Computed values

Within r2SCAN+U, CuAs2O6 (C2/m) is found to have an average QTAIM atomic volume of Cu of 9.4 Å3, an average QTAIM atomic volume of As of 5.8 Å3 and an average QTAIM atomic volume of O of 11.4 Å3.